Computed values

According to RPBE, a (110) film of HfZrZn (about 9 Å thick, with Mg for the outermost Zn) has a WF of 4.0 eV.